DFT results

orthorhombic ScTaC (scandium tantalum carbide) in Imma, (110)-oriented surface / r2SCAN meta-GGA / surface energy σ 1.88 J/m²
triclinic Ta<sub>8</sub>Mo<sub>4</sub>AsSe<sub>23</sub> in P1 / r²SCAN+rVV10 / shear modulus μ 30 GPa / modulus of elasticity 75 GPa
monoclinic TbLu<sub>3</sub>Fe<sub>4</sub>Si<sub>8</sub> (terbium lutetium iron silicide) in Pm / r2SCAN meta-GGA / energy above the lowest-energy combination of other phases 16 meV/atom / DOS(E<sub>F</sub>) 0.33 per eV per atom
Zn3TeS2 in Cc / r²SCAN+rVV10 / E<sub>form</sub> -0.79 eV atom⁻¹
rhombohedral intermetallic Os<sub>2</sub>Ir<sub>3</sub>Pd<sub>2</sub> in R-3m, (0001)-oriented surface / r2SCAN meta-GGA / workfunction 4.80 eV
CaBi6O4(PO4)4 in P-1 / r2SCAN meta-GGA / calculated bandgap energy 4.16 eV
monoclinic PtSbTe<sub>4</sub> in P2/m / r²SCAN+rVV10 / E<sub>exf</sub> per unit area 23.5 meV Å⁻² / exfoliation energy excluding the vdW contribution 6.3 meV Å⁻²
orthorhombic Na<sub>2</sub>Ge<sub>2</sub>Se<sub>5</sub> in Pna2<sub>1</sub> / HSE06 hybrid DFT / calculated min. direct gap 2.43 eV / calculated SOC-corrected band gap 2.35 eV
orthorhombic K<sub>16</sub>Sr<sub>2</sub>Mg<sub>9</sub>NF<sub>35</sub> in Imm2 / r²SCAN+rVV10 / shear modulus μ 28 GPa / modulus of elasticity 72 GPa
triclinic Tl<sub>4</sub>In<sub>2</sub>Cr<sub>3</sub>Ti<sub>3</sub>Se<sub>16</sub> in P-1 / r2SCAN meta-GGA / cell volume per atom 27.1 Å³/atom
monoclinic Sr<sub>3</sub>U<sub>2</sub>N<sub>6</sub> (strontium uranium nitride) in C2/m / r2SCAN meta-GGA / D<sub>calc</sub> 7.17 g/cm3 / energy above the lowest-energy combination of other phases 123 meV/atom / cohesive energy 5.33 eV atom⁻¹
trigonal HfC<sub>3</sub> (hafnium carbide) in P-3, (0001)-oriented surface / r2SCAN meta-GGA (remark: on (0001), next to C) / r2SCAN dissociative adsorption energy of H<sub>2</sub>O (adjacent fragments) 1.52 eV
trigonal Cd<sub>6</sub>Te<sub>5</sub>S in P31m / DD-r²SCANH with spin-orbit coupling / calculated bandgap energy 1.57 eV
MoAs2Te2 in P3m1 / G₀W₀@r²SCAN (with r²SCAN's spin-orbit coupling added) / calculated minimum direct band gap (G0W0+SOC) 1.15 eV / calculated minimum direct gap minus fundamental gap from G0W0 with spin-orbit coupling 0.23 eV
Bi14SnTcAs8S12 in Pm / r2SCAN meta-GGA / magnetic moment 0.00 Bohr magnetons per atom
monoclinic Ag<sub>2</sub>MgSiSe<sub>3</sub>S in Cm, (11-1)-oriented surface / r2SCAN meta-GGA (remark: perhaps lowered by a distortion) / surface energy σ 0.39 J/m²